Simulation summary

Mg3Zr12Ti in P4/mmm, tetragonal by r2SCAN meta-GGA → field gradient Vzz (Ti) -1.43 ×10²¹ V/m², field gradient's asymmetry (Ti) 0.00, quadrupole coupling size (Ti) 8.57 MHz, highest NQR line (Ti) 1.84 MHz
Sc4Mg3Co in P4/mmm, tetragonal by r2SCAN meta-GGA → formation energy -0.1 eV per atom
monoclinic BaCO3 by r²SCAN shifted to the HSE06 gap → refractive index at 589 nm (at 50° from a) 1.54, refractive index at 589 nm (along b) 1.70, refractive index at 589 nm (at 30° from c) 1.71 [measured: BaCO3 (aragonite type, Pnma): refractive index = 1.62 (average over the principal directions)]
Ca2Ag12Al5 in R-3m by r2SCAN meta-GGA → reflectance (450 nm) 66 %, reflectance (550 nm) 73 %, reflectance (633 nm) 77 %, reflectance (650 nm) 78 %
Ac6CdGe2S14 in P3, trigonal by r²SCAN+rVV10 → formation energy -1.9 eV per atom
ordered CuTe0.5S1.5 in Cc, monoclinic by r²SCAN with spin–orbit coupling → valence spin splitting 7 meV, valence spin splitting coefficient α 0.15 eV Å, conduction spin splitting 100 meV
AcAlIrO6 in P312, trigonal by r2SCAN meta-GGA → electron mass (in the ab plane) 6.1 m_e, electron mass (along c) 4.8 m_e
Pa2SeBr8 in C2/m, monoclinic by r²SCAN+rVV10 → electron mass within layers 8.0 m_e, electron density of states mass 16 m_e, effective density of conduction states at 300 K 1.6e+21 per cm³, distance to the next conduction band 0.00 eV, hole mass 1.1 m_e, hole mass within layers 0.77 m_e